compound  symmetry  system  functional  strain component in the direction normal to (001) [%]
GaHg2AgS4  I-42m, no. 121  +2% biaxial strain in the (001) plane  hybrid DFT (HSE06)  -2.928